Calculated properties

At the PBEsol on HSE06 geometries level, an oxygen self-interstitial (Oᵢ) in alpha-Al₂O₃ in R3̄c (charge +1, spin 1/2, about C1 symmetry, nucleus: O with 1 O at 1.33 Å and 3 Al at 1.90 to 2.08 Å, 1.33 Å from the atom with the most spin) shows an isotropic ¹⁷O hyperfine coupling a of -8.02 MHz, an axial ¹⁷O hyperfine coupling b (A∥ = a + 2b) of -32.3 MHz, a quadrupole coupling eQVzz/h of ¹⁷O of -14.0 MHz and a net spin on the atom (in its Voronoi cell) of 0.171 electrons.

At the binary-encounter-Bethe (BEB) theory on Hartree-Fock orbitals with an ωB97M-V threshold level, gaseous WBr4 (name: tungsten tetrabromide) (remark: not checked against measurements; Hartree-Fock's electronic state may differ from DFT's) shows a total electron-impact ionization cross section at 70 eV of 19.4 Å², a total electron-impact ionization cross section at 100 eV of 18.3 Å², a total electron-impact ionization cross section at 200 eV of 13.9 Å², a total electron-impact ionization cross section at 500 eV of 7.89 Å² and a total electron-impact ionization cross section at 1000 eV of 4.72 Å².